We ran DFT-PBEsol on an isolated sheet of HfVS2Te2 and found that its work function φ is 5.03 eV.

When the (001) facet of ZrMoSi (Pnma, no. 62) (16.3-Å-thick slab) is calculated with DFT (LDA), the work function φ is 4.30 eV.

We ran DFT-HSE06 on the (010) facet of BeHgZnTe3 (Imm2, no. 44) (8.5-Å-thick slab) and found that its computed band gap Eg is 1.98 eV.

We ran rVV10 on ordered SnTe1.5S0.5 (Fmm2, no. 42) and found that its heat of formation is -0.14 eV per atom.

When In4Nb2VPO16 (Imm2, no. 44) is calculated with DFT-HSE06, the heat of formation is -2.20 eV per atom.

We ran vdW-DF-C09 on the (010) facet of La6C2N (C2/m, no. 12) (7.3-Å-thick slab) and found that its work function φ is 1.59 eV.

We ran MACE-MPA-0 (machine-learned potential) on AgMnBr3 (C2/m, no. 12) and found that its heat of formation is -0.78 eV per atom.

We ran DFT (LDA) on the (110) surface of Ti2Nb2CN3 (P4/mmm) (10.8 Å film) and found that its work function φ is 3.43 eV.

We ran optB86b-vdW on the (110) facet of MgScRhPd (F-43m, no. 216) (11.2-Å-thick slab) and found that its D(E) averaged from about 0.2 eV below to about 0.2 eV above EF is 0.518 states/eV per atom.

When Se substituting for Br in CsBeBr3 (R3m) (1 in 27) is calculated with DFT (LDA), the total magnetization of the cell is 1 μ_B and the largest local spin magnetic moment μ_spin is 0.466 μ_B.

We ran PET-OMat-S (machine-learned potential) on the (100) facet of MnAu3 (I4/mmm, no. 139) (8.0-Å-thick slab) and found that its γ_surf is 1.00 J/m2.

We ran r²SCAN+SOC on the (10-10) facet of BaZrPd2Sb2 (P-3m1, no. 164) (11.8-Å-thick slab) (remark: doubtful: it includes the strain energy of another functional's geometry) and found that its γ_surf is 0.98 J/m2.

We ran optPBE-vdW on Hf at the Bi position (Hf(Bi)) (site 2 of 3) in Bi3SbSe3Te3 (Cm, no. 8) (1/9 substitution) and found that its substitution energy E_sub is -1.61 eV.

When a neutral C-on-N antisite (site 1 of 5) in Ti5NbCN5 (P3m1) (48-atom cell, from the pure elements) is calculated with PET-MAD-S 1.6 (machine-learned potential), the E_f is 1.64 eV.

We ran r²SCAN+rVV10 on Co substituting for Pt (site 5 of 5) in Pt7Cu5 (Pmm2) (14.3% Co) and found that its D(E) averaged from about 0.4 eV below to about 0.4 eV above EF is 0.622 states/eV per atom, its spin polarization around the Fermi energy is -18.59 %, its total magnetization of the cell is 2.629 μ_B and its largest local spin magnetic moment μ_spin is 2.194 μ_B.

When the (001) facet of V10Mo (C2/m, no. 12) (5.6-Å-thick slab) is calculated with DFT-PBEsol, the D(E) averaged from about 0.2 eV below to about 0.2 eV above EF is 1.408 states/eV per atom.

We ran DFT-PBEsol on ZnGeWO6 (P-31c, no. 163) (remark: doubtful) and found that its directionally averaged hole effective mass (harmonic mean) is 1.008 mₑ.

We ran DFT-r2SCAN on the neutral Se self-interstitial (Se(i)) in BeZnSe2 (Cm, no. 8) (32-atom host supercell) and found that its max. displacement of host atoms is 1.120 Å.

We ran MACE-MPA-0 (machine-learned potential) on Te substituting for N in Al6C3N2 (R-3m) (1 in 8) and found that its substitution energy E_sub is 5.06 eV.

We ran HSE06+D3(BJ) on neutral antisite Se on the I sublattice (Se(I)) (3-fold site) in Sb2SSeI2 (Pm, no. 6) (24-site supercell, all Δμ = 0 relative to the elemental phases) (remark: doubtful: it includes the strain energy of another functional's geometry) and found that its E_f is 1.68 eV.

When a neutral vacancy on the Zn sublattice (V(Zn)) (site 2 of 5) in MgZn5O6 (Pm, no. 6) (24-atom host supercell) is calculated with mBJ, the total magnetization of the cell is 2 μ_B and the largest local spin magnetic moment μ_spin is 0.580 μ_B.

We ran DFT-r2SCAN on Sc2CuS (Cmcm, no. 63) and found that its D(E) averaged from about 0.2 eV below to about 0.2 eV above EF is 0.493 states/eV per atom.

When Mg2LaPt2 (Fmmm) is calculated with SCAN+rVV10, the atomic volume is 20.6 Å3/atom.

We ran r²SCAN+SOC on a neutral Ti vacancy (site 2 of 3) in NbTi3O8 (Pmm2) (24-atom cell, from the pure elements) (remark: doubtful: a missing or small moment may come from starting with too little spin, or none) and found that its E_f is 11.91 eV.

We ran HISS on a neutral Al vacancy (10-fold site) in CoAl6Ge2 (P31m) (27-atom cell) and found that its D(E) averaged from about 0.4 eV below to about 0.4 eV above EF is 0.234 states/eV per atom.

When Co2Ni5Pt3Cu6 (P1, no. 1) is calculated with MACE-MPA-0 (machine-learned potential), the heat of formation is -0.02 eV per atom.

When the (10-10) facet of ScAuSn (P63mc, no. 186) (3.9-Å-thick slab) is calculated with DFT-PBEsol, the D(E) averaged from about 0.2 eV below to about 0.2 eV above EF is 1.199 states/eV per atom.

When the neutral Te self-interstitial (Te(i)) in RaMnTeO6 (P312, no. 149) (27-site supercell, all Δμ = 0 relative to the elemental phases) is calculated with DFT-PBEsol, the E_f is 4.30 eV.

We ran vdW-DF-C09 on the (100) facet of ScNi2Ge2 (I4/mmm, no. 139) (5.8-Å-thick slab) and found that its D(E) averaged from about 0.2 eV below to about 0.2 eV above EF is 0.742 states/eV per atom.

When the (110) facet of VGeO4 (I41md, no. 109) (8.9-Å-thick slab) is calculated with LDA+U, the ionization potential (IP) is 7.23 eV.

We ran DFT-PBEsol on LaIrCu (C2/m, no. 12) and found that its D(E) averaged from about 0.4 eV below to about 0.4 eV above EF is 0.545 states/eV per atom.

When AgPd5Al (P1, no. 1) is calculated with EAM (force field), the speed of sound (shear waves, polycrystal) is 1.988 km/s and the Debye temperature (elastic) is 269.4 K.